First-principles data

1. monoclinic Rh₂AsSb (001) surface in P2₁/c, 11.5 Å thick: hybrid DFT (HSE06) electronic DOS in a window of about ±0.2 eV centered on the Fermi energy 0.418 states/eV per atom
2. Rb2K2CdP2 in R-3m, (11-20) surface, 14.5 Å film: r2SCAN+D3(BJ) specific surface energy 0.4 J/m2
3. tetragonal BaCrO₄ in I4₁/a: hybrid DFT (HSE06) lattice parameter along the a axis 5.343 Å, unit-cell parameter c 13.23 Å
4. D022 TaAl₃, palladium atom occupying an aluminum lattice site (site 2 of 2), sublattice concentration 1/27: DFT (PBEsol) (remark: doubtful) substitution energy -0.5 eV
5. Pd6HfGe4 in P-6m2: hybrid DFT (HSE06) V/N 16 Å³/atom
6. hexagonal ScTi₃In₃ (0001) surface in P6₃/m, 9.4 Å thick: HISS work function 4.2 eV
7. cubic YbB₆ (110) surface in Pm3̄m, 8.7 Å thick: N12-SX work function 5.0 eV [experiment: YbB6 (Pm-3m): work function = 3.13 eV (thermionic emission)]
8. cubic SiN₂ in Pa3̄, molybdenum atom occupying a silicon lattice site, sublattice concentration 1/16: sX-LDA theoretical width of the largest electronic gap close to EF 2.562 eV, theoretical E_LUMO − E_HOMO 1.631 eV, net spin magnetic moment per cell 2 μB, highest spin magnetic moment among all atomic sites 1.839 μB